When the second intermediate in the aqueous cleavage of the Si-Sb bond of SiH2(OH)-SbH2 (a cluster model of antimony-doped silicon) by water (helped by NH3) (3 further explicit waters, etchant at 1 mol/L, associative path; at this point: with the bond broken and a new group on the center) is calculated with ωB97M-V/SMD//B3LYP-D4, the intrinsic atomic orbital partial charge on the central silicon atom is 1.36 e and the net atomic charge of the leaving Sb from IAO population analysis is -0.55 e.

We ran ωB97M-V/SMD//B3LYP-D4 on the third transition state in the aqueous cleavage of the Si-Si bond of SiH(SiH3)2-SiH3 (a cluster model of silicon) by OH⁻ (6 further explicit waters, etchant at 1 mol/L, associative path; at this point: H transfer) and found that its intrinsic atomic orbital partial charge on the central silicon atom is 0.68 e and its net atomic charge of the leaving Si from IAO population analysis is -0.03 e.